{"compound": "MgCd3S4", "space_group": "I-42m", "method": "DFT-r2SCAN", "ΔHf [eV atom⁻¹]": -1.02}
{"compound": "La3Ga5SnO14", "space_group": "P321", "method": "r2SCANh, of the electrons alone, at long wavelengths", "n_max − n_min": 0.015, "refractive index": 1.907}
{"compound": "CaTe2O5", "space_group": "P21/c", "method": "DFT-r2SCAN", "bulk modulus B0 [GPa]": 32}
{"compound": "MnNi5", "space_group": "C2/m", "method": "DFT-r2SCAN", "bulk modulus B0 [GPa]": 186}